[B3LYP-D4/C-PCM with 12 explicit outer waters] aqueous [MoO(SO4)(OH)(H2O)3], octahedral, doublet, ligand bound by 1 sulfuryl O; ligand, in any protonation state: sulfate: mean bond length from Mo to the ligand's sulfuryl O = 2.031 Å, mean bond length from Mo to oxo = 1.677 Å, mean bond length from Mo to hydroxide = 1.916 Å, mean bond length from Mo to water = 2.186 Å, number of hydrogen bonds donated to the outer waters = 5, number of hydrogen bonds accepted from the outer waters = 5